{"compound": "intermetallic Li₂AuGa", "space_group": "F4̄3m, #216", "system": "(110)-oriented surface, t_film = 8.7 Å", "method": "optB88-vdW", "electronic DOS in a window of about ±0.2 eV centered on the Fermi energy [states/eV per atom]": 0.305}
{"compound": "tantalum molybdenum sulfide TaMoS₄", "space_group": "P6̄m2, #187", "system": "point defect As_S (next to 3 Mo), substitution level 1/16", "method": "PBE+D3(BJ)", "length of lattice vector a [Å]": 3.240, "c-axis length [Å]": 11.88, "average nearest-neighbor distance at the 3-coordinate dopant site [Å]": 2.549, "ΔV/V (per-atom volumes) [%]": -0.219}